monoclinic Y6CO2N3 (C2/m) / DFT (r2SCAN) / minimum yttrium–nitrogen bond distance d_min: 2.42 Å / minimum yttrium–carbon bond distance d_min: 2.44 Å / minimum yttrium–oxygen bond distance d_min: 2.47 Å
rhombohedral Mg4Au2Sn (R-3m) / DFT (r2SCAN) / spectral position of the reflectivity minimum: 650 nm / R_min at the reflectivity dip: 69 %
rhombohedral Na3Ce3CrO8 (R-3m) / r2SCAN+U / site-projected magnetic moment of Ce: 0.64 Bohr magnetons / site-projected magnetic moment of Cr: 2.53 Bohr magnetons
Ba12Zn6Al (Im-3) / DFT (r2SCAN) / net magnetization: 0.014 T / degree of spin polarisation at the Fermi energy: -12 %
tetragonal Zr2PdIn (P4/mmm) / DFT (r2SCAN) / calculated E_gap: 0.00 eV
orthorhombic RbBeP (Pnma) / r2SCAN+SOC / spin-orbit-induced spin splitting in the valence band: 0.00 meV / valence-band spin-splitting constant: 0.00 eV Å / conduction band spin-splitting energy: 0.00 meV / CB spin-splitting coefficient α: 0.00 eV Å
orthorhombic La4SnBiO (Cmcm) / r2SCAN+rVV10 / site-projected magnetic moment of Sn: -0.05 Bohr magnetons / site-projected magnetic moment of Bi: -0.03 Bohr magnetons / site-projected magnetic moment of O: 0.03 Bohr magnetons
Sr2LuSbO6 (C2/m) / r2SCAN shifted to the HSE06 gap / nb(589 nm): 1.91 / refractive index at 589 nm nearly normal to the bc plane: 1.91 / RI at 589 nm (4° from the c axis): 1.93